orthorhombic BaSr<sub>3</sub>Pd<sub>2</sub>Ag<sub>6</sub>Ga<sub>8</sub> (Fmm2, #42) by HSE06 hybrid DFT (remark: doubtful: the cell and its end members may not have kept one structure) => mixing energy relative to Ba<sub>2</sub>PdAg<sub>3</sub>Ga<sub>4</sub> and Sr<sub>2</sub>PdAg<sub>3</sub>Ga<sub>4</sub> in the P-4m2 structure -2.546 meV per atom